HSE06 run on anatase TiO2 (I41/amd), Ag on Ti's site, with the pure elements as reservoirs (remark: a hybrid suits this metal reservoir poorly; not checked against measurements) finished: formation energy at the VBM for charge state -3 = 18.72 eV
CCSD(T)//ωB97X-D3(BJ) run on gas-phase dissociative electron attachment e⁻ + SnEtCl2 → SnEtCl⁻ + Cl (remark: not checked against measurements) finished: 0 K thermochemical limit for the reaction = 1.30 eV
r²SCAN run on amorphous indium gallium zinc oxide with an atomic ratio of In:Ga:Zn = 1:3:2, O atom (bonded to 3 Ga; 3.81 Å from the defect) at an O vacancy holding one H (charge -1; as H on metal; the missing O was bonded to 2 In, 1 Ga and 1 Zn; nearest metals In at 2.0 Å, In at 2.2 Å, Ga at 2.2 Å, Zn at 2.3 Å and Ga at 3.5 Å) (remark: not checked against measurements; a learned potential made the glass; metals trap two of the electrons, and in HSE06 such forms are almost never as stable as charge +1; without the cell's charged background, about 0.2 eV higher per unit of positive charge; with the core hole its sign may differ) finished: initial-state O 1s binding energy relative to the average for oxygen in the defect-free film = 0.27 eV, ΔEB(O 1s, initial state) with respect to the same site in the defect-free cell = 0.00 eV
r2SCAN-D4/SMD//B3LYP-D4 with no outer waters run on aqueous conversion of [HfF(OH)2(H2O)4]⁺ (pentagonal bipyramidal, singlet) to [HfF(OH)2(H2O)3]⁺ (octahedral, singlet), balanced by liquid water (remark: not checked against measurements) finished: standard Gibbs energy change at 25 °C = -9.5 kJ/mol
transition-state theory with Eckart tunneling on PBE0-D3(BJ)//ωB97X-D3(BJ) run on the gas-phase oxidative addition RhCl(CO)2 + N2H4 → Rh(NH2)2Cl(CO)2 (remark: the same calculation in ωB97M-V missed its lab check on rates; spin-contaminated; may be far slower at low pressure; the pair may be trapped as a complex) finished: log10 of the high-pressure-limit rate constant (cm³ molecule⁻¹ s⁻¹) at 100 °C = -23.4, log10 of the high-pressure-limit rate constant (cm³ molecule⁻¹ s⁻¹) at 200 °C = -21.5, log10 of the high-pressure-limit rate constant (cm³ molecule⁻¹ s⁻¹) at 300 °C = -20.3, log10 of the high-pressure-limit rate constant (cm³ molecule⁻¹ s⁻¹) at 400 °C = -19.3
ωB97M-V//ωB97X-D3(BJ) run on gas-phase CoCl2⁺ production via e⁻ + CoCl2(PH3) → CoCl2⁺ + PH3 + 2e⁻ (remark: not checked against measurements) finished: 0 K thermochemical limit for the reaction = 11.45 eV
CCSD(T)//ωB97X-D3(BJ) run on SbCl2(OH2) + Cl channel of gas-phase SbCl3(OH2) dissociation (remark: not checked against measurements) finished: bond strength (BDE, 0 K) = 3.41 eV
r2SCAN-D4/SMD//B3LYP-D4 run on the aqueous reaction H2O + H16OSi10 (SMILES O[SiH]1[SiH]2[SiH2][SiH]3[SiH2][SiH]([SiH2]2)[SiH2][SiH]1[SiH2]3) → H18O2Si10 (SMILES O[SiH](O)[SiH]1[SiH2][SiH]2[SiH2][SiH2][SiH2][SiH]([SiH2]2)[SiH2]1), undissociated molecules at 1 mol/L in pure water, no explicit solvent (remark: checked against only a few measurements) finished: free-energy change ΔG from reactants to products at 25 °C = -53.5 kJ/mol